First-principles data

1. previously adsorbate-free (111) face of Cu$_2$O loaded with 9.7 HCl per square nanometer, 1.24 nm^2 surface supercell: r²SCAN+rVV10 (remark: a rebuilt layer, which a real surface needn't reach; from a provisional projection) average ICOHP of the intact Cu–Cu back bonds before surface modification, for a lifted surface Cu that binds 3 added Cl -1.00 eV, avg. ICOHP, intact back bonds to Cu (modified surface, lifted surface Cu bonded to 3 added Cl) -0.70 eV